First-principles data

We ran r²SCAN on a (001)-oriented Y2Mg surface (Cmcm, orthorhombic) (terminated by Y2Mg over Y2Mg) and found that its surface energy is 1.03 J/m². When a (10-10)-oriented Sc2BiSb surface (P63/mmc, hexagonal) (terminated by Bi (out of Sc2Bi) over 2 Sc (out of Sc2Bi) and 2 Sb) is calculated with r²SCAN+rVV10, the surface energy is 0.96 J/m². When a (210)-oriented TiVF6 surface (Fm-3m, cubic) (terminated by F (out of TiVF4) over a half-occupied layer of F, TiVF3 (out of TiVF4) and 2 F) is calculated with r²SCAN+U, the surface energy is 0.72 J/m². We ran r²SCAN on a (010)-oriented Li5NbO5 surface (C2/m, monoclinic) (terminated by Li5NbO5 over Li5NbO5) and found that its surface energy is 0.69 J/m². We ran r²SCAN on a (10-10)-oriented TaNb2B6 surface (P6/mmm, hexagonal) (terminated by a half-occupied layer of TaNb2 over 3 B) and found that its surface energy is 2.72 J/m². When a (110)-oriented Nb6MnRh surface (Pm-3, cubic) (terminated by a half-occupied layer of Nb over 2 Nb and MnRh) is calculated with r²SCAN, the surface energy is 2.80 J/m². When a (110)-oriented La5Ru2 surface (C2/c, monoclinic) (terminated by La over Ru) is calculated with r²SCAN, the surface energy is 0.82 J/m². When a (100)-oriented Sc3Se surface (Cmcm, orthorhombic) (terminated by Sc3Se over Sc3Se) is calculated with r²SCAN, the surface energy is 1.25 J/m².